Computed values

Calculations on Mo2W2NbC5 in P3m1, No. 156 with HISS yield a calculated energy gap of 0.0 eV.
With HSE06+D3(BJ), we obtain for SnCdS3 in R-3, No. 148 (on the lattice of ZnSnS3) a calculated energy gap of 2.1 eV.
Calculations on Cu2BaP4 in Fddd, No. 70 (on the lattice of BaAu2P4) with TM yield a calculated energy gap of 0.2 eV.
Calculations on Zn2PdBaGe in Imm2, No. 44 (at 2 GPa) with HSE12s yield a calculated energy gap of 0.0 eV.
With r2SCAN meta-GGA, we obtain for TeAsBr in P63mc (on the lattice of TeAsCl) a calculated energy gap of 1.0 eV.
Calculations on InSc2YN4 in P4/mmm, No. 123 (+2% biaxial strain in the (001) plane, other dimensions held) with r2SCAN meta-GGA yield a calculated energy gap of 0.5 eV.
Calculations on Zn3Ba2 in P-3m1, No. 164 with HSE06 hybrid DFT yield a calculated energy gap of 0.0 eV.
With BLYP, we obtain for TiNi5 in Cmmm (-3% uniaxial strain along [001]) a calculated energy gap of 0.0 eV.
With r2SCAN meta-GGA, we obtain for K2GeMoN4 in I-4, No. 82 a calculated energy gap of 2.4 eV.
Calculations on InPdAgSc in F-43m, No. 216 with r²SCAN+rVV10 yield a calculated energy gap of 0.0 eV.
Calculations on Ga7AsSb6 in R3m (on the lattice of In7AsSb6) with HSE06 hybrid DFT yield a calculated energy gap of 0.0 eV.
With GW (G0W0 from r²SCAN), we obtain for Ga2Ag2SeSTe2 in C2, No. 5 (+0.5% biaxial strain in the (001) plane) a calculated energy gap of 1.4 eV.
Calculations on kesterite CZTSe in I-4, No. 82 (+1% biaxial strain in the (100) plane) with HSE06 hybrid DFT yield a calculated energy gap of 0.9 eV. In experiments on unstrained Cu2ZnSnSe4 (kesterite, I-4), the band gap is 1.0 eV (approximate value).
With DFT-LDA, we obtain for La2InSbTe6 in Cm a calculated energy gap of 0.3 eV.
Calculations on Ag4SrBa in Immm, No. 71 with HISS yield a calculated energy gap of 0.0 eV.
With optB88-vdW, we obtain for Al5InP4As2 in P3m1, No. 156 a calculated energy gap of 0.7 eV.
With r2SCAN meta-GGA, we obtain for BeCsAs in P-6m2, No. 187 a calculated energy gap of 1.0 eV.
Calculations on AlIn in C2/m, No. 12 with HISS+SOC (remark: doubtful: it relaxed to a cell whose proportions differ from the given one's by over 8%) yield a calculated energy gap of 0.0 eV.
With HSE06 hybrid DFT, we obtain for In3GaAlSb5 in R3m (remark: doubtful) a calculated energy gap of 0.3 eV.
Calculations on 2H-copper(I) aluminate (-4.5% uniaxial strain along [1-100]) with PBEsol+DMFT yield a calculated energy gap of 4.0 eV.
With DD-r²SCANH, we obtain for K2TeBr4I2 in I4/m, No. 87 a calculated energy gap of 3.2 eV.
Calculations on beta-lead(IV) oxide (+1.2% biaxial strain in the (100) plane) with HSE06 hybrid DFT yield a calculated energy gap of 0.3 eV. In experiments on unstrained PbO2 (β, P42/mnm), the optical gap is 1.7 eV.
Calculations on CuLi5O2Te in P4/mmm, No. 123 with QSGW yield a calculated energy gap of 3.3 eV.
With DFT-LDA, we obtain for HfAgScS4 in Imma, No. 74 (on the lattice of ScAgTiS4) a calculated energy gap of 0.2 eV.